Ti3TeS8 (R-3m) | HSE06 | calculated band gap 0.98 eV
BaO5Zr2 (C2/m, #12) | r2SCAN | elastic constant (C46) -12.8 GPa
CaHfO12S3 (R3c, #161) | r2SCAN | energy above hull 0.0 meV/atom | cohesive energy 5.20 eV/atom | density 3.09 g/cm³ | formation energy with spin-orbit coupling -2.175 eV/atom
Ge4Ir2La3 (C2/m, #12) | r2SCAN | absorption of a small sphere in water (400 to 700 nm) 15 μm²/μm³ | absorption of a small sphere in water (700 to 1350 nm) 6.3 μm²/μm³